DD-r²SCANH predicts that KF2 (R-3m) has a calculated band gap Eg of 4.79 eV.

PET-OMAD-S (machine-learned potential) predicts that Sr3AuN (Pm-3m) has a softest optical mode frequency at q = 0 (negative if unstable) of 38.51 cm⁻¹.

r2SCAN meta-GGA gives AgBC4N4 (P-43m) (+0.75% uniaxial strain along [111]) an average volume per atom of 19.0 Å³/atom.

DFT (PBEsol) gives hexagonal Zr3RhSi3Ge2 (P-62m, No. 189) (remark: doubtful) a DOS near EF (about ±0.2 eV) of 0.502 states/eV per atom.

PET-OMat-S (machine-learned potential) predicts that tetragonal TbNbSi (P4/nmm, No. 129) has a Voigt–Reuss–Hill shear modulus of 25.77 GPa, an isotropic Young's modulus in the Voigt–Reuss–Hill (VRH) scheme of 70.77 GPa, an elastic constant C11 of 108.2 GPa, an elastic constant C12 of 106.6 GPa, an elastic constant C13 of 63.01 GPa and an elastic constant C33 of 155.7 GPa.

vdW-DF3-opt1 predicts that orthorhombic silicon ditelluride (Ibam, No. 72) (-1.5% biaxial strain in the (001) plane) has an energy relative to the unstrained structure of 1.648 meV atom⁻¹ and an average of the two in-plane principal stresses (tension taken as positive) of -0.559 GPa.

DFT-LDA gives orthorhombic CsNaAuBi (Ama2, No. 40) an effective mass of electrons of 0.20 m₀.

HSE06 hybrid DFT predicts that trigonal TiZrTaSe6 (P3m1, No. 156) (+1.5% biaxial strain in the (0001) plane, other dimensions held) has a DOS near EF (about ±0.2 eV) of 0.308 states/eV per atom.

HSE06 hybrid DFT predicts that trigonal RbSnAs (P3m1, No. 156) has a K0 of 27 GPa.

SOGGA11 predicts that tetragonal Zr2As (I4/mmm, No. 139) has an average volume per atom of 20.0 Å³/atom.

rVV10 gives monoclinic Mo2ReSSe5 (Cm, No. 8) (remark: without LO-TO splitting) a highest phonon wavenumber at q = 0 (without LO–TO splitting) of 360 cm⁻¹.

SevenNet-0 (machine-learned potential) gives tetragonal TiAgAl5 (P4/mmm, No. 123) a Voigt–Reuss–Hill shear modulus of 20.09 GPa, an isotropic Young's modulus in the Voigt–Reuss–Hill (VRH) scheme of 56.20 GPa, an elastic constant C11 of 136.0 GPa, an elastic constant C12 of 81.00 GPa, an elastic constant C13 of 85.78 GPa and an elastic constant C33 of 89.50 GPa.

DFT-LDA gives InAlPSb (P-4m2) a ΔEf of -0.20 eV/atom.

DFT (PBEsol) predicts that PtAu5 (Cmmm) (-3.6% biaxial strain in the (100) plane, other dimensions held) (remark: without LO-TO splitting) has a highest phonon wavenumber at q = 0 (without LO–TO splitting) of 198 cm⁻¹.

r²SCAN+rVV10 gives tetragonal KNa4CuO2Se (P4/mmm, No. 123) (-3% uniaxial strain along [001]) a calculated band gap Eg of 1.94 eV.

rVV10 gives Bi3InS6 (R3m) (+1.5% biaxial strain in the (0001) plane) an average volume per atom of 26.2 Å³/atom.

HSE06 hybrid DFT predicts that monoclinic zirconium monogermanide (P21/m, No. 11) has a DOS near EF (about ±0.4 eV) of 0.296 states/eV per atom.

HSE06 hybrid DFT predicts that KCsO (P4/nmm) has a softest optical mode frequency at q = 0 (negative if unstable) of -55.67 cm⁻¹.

r2SCAN meta-GGA gives monoclinic Cs2K2Cd4As3P (Cm, No. 8) a ΔEf of -0.52 eV/atom.

r2SCAN meta-GGA predicts that tetragonal Y4Ru3In (P4/mmm, No. 123) has a ΔEf of -0.39 eV/atom.

DFT (PBEsol) gives rhombohedral Lu2RuNi3 (R-3m, No. 166) (-3.6% biaxial strain in the (10-10) plane) (remark: without LO-TO splitting) a highest phonon wavenumber at q = 0 (without LO–TO splitting) of 331 cm⁻¹.

r2SCAN meta-GGA predicts that tetragonal AlB4N5 (I-4m2, No. 119) (-0.75% biaxial strain in the (001) plane) has a total (electronic + ionic) dielectric constant of 8.4.

rVV10 predicts that monoclinic MoInOCl4 (C2, No. 5) has a largest on-site spin moment of 0.447 μ_B.

DFT (PBEsol) gives BaVNiSb2 (I-4m2) a softest optical mode frequency at q = 0 (negative if unstable) of 77.18 cm⁻¹.

r2SCAN meta-GGA gives tetragonal LiPbTeF (P4/nmm, No. 129) (at 6 GPa) a softest optical mode frequency at q = 0 (negative if unstable) of 51.70 cm⁻¹, an orientationally averaged electronic relative permittivity εr,∞ of 7.407 and a long-wavelength index of refraction (isotropic average) of 2.721.

PET-OMAD-S (machine-learned potential) gives rhombohedral Sc2BiAs (R-3m, No. 166) an average volume per atom of 22.8 Å³/atom.

r2SCAN meta-GGA predicts that SC16 gallium arsenide (Pa-3, No. 205) has an a-axis lattice constant of 6.961 Å, a theoretical density of 5.696 g/cc, an average nearest-neighbor distance of 2.413 Å, a minimum distance from As to its nearest neighbors of 2.413 Å and a maximum first-shell As–neighbour separation r_max of 2.512 Å. Measurements on GaAs (F-43m) find a density of 5.32 g/cm³ (semi-insulating).

r2SCAN meta-GGA gives orthorhombic In5P3SO2 (Pmm2, No. 25) an average volume per atom of 24.6 Å³/atom.

HSE06 hybrid DFT predicts that InAl3P3Sb (Pmm2) (+1.5% biaxial strain in the (001) plane) has an average volume per atom of 24.1 Å³/atom.

HSE06 hybrid DFT predicts that trigonal La3Sn2Ga (P-3m1, No. 164) (remark: doubtful: the cell is unstable against strain in DFT) has an elastic constant C11 of 58.55 GPa, an elastic constant C12 of 70.03 GPa, an elastic constant C13 of 30.79 GPa, an elastic constant C33 of 101.2 GPa and an elastic constant C44 of -2.52 GPa.

HSE06 hybrid DFT gives tetragonal MgGe2S2Se (I4/mmm, No. 139) a theoretical density of 4.356 g/cc, an average nearest-neighbor distance of 2.683 Å, an a-axis lattice constant of 3.825 Å, a lattice constant c of 16.29 Å and a Ge-site bond length averaged over the 6 nearest neighbours of 2.718 Å.

rVV10 gives trigonal Ti4NbS5Se5 (P3m1, No. 156) an average volume per atom of 21.1 Å³/atom.